Simulation summary

Formula, Symmetry, Case, Functional, Result
monoclinic ZrO2, #14, C(O)–La(Zr), r2SCAN meta-GGA, "relative energy of the most stable configuration found at 4.63 Å separation (q = -3, closest pair set to zero) -0.44 eV; relative energy of the most stable configuration found at 4.94 Å separation (q = -3, closest pair set to zero) -0.57 eV"
baddeleyite-type HfO2, -, Zr(Hf)–V(O), r2SCAN meta-GGA, "relative energy of the most stable configuration found at 3.57 Å separation (q = +2, closest pair set to zero) 0.01 eV; relative energy of the most stable configuration found at 3.73 Å separation (q = +2, closest pair set to zero) 0.01 eV; relative energy of the most stable configuration found at 3.92 Å separation (q = +2, closest pair set to zero) 0.02 eV; relative energy of the most stable configuration found at 4.28 Å separation (q = +2, closest pair set to zero) 0.01 eV; relative energy of the most stable configuration found at 4.52 Å separation (q = +2, closest pair set to zero) 0.00 eV; relative energy of the most stable configuration found at 4.77 Å separation (q = +2, closest pair set to zero) 0.00 eV"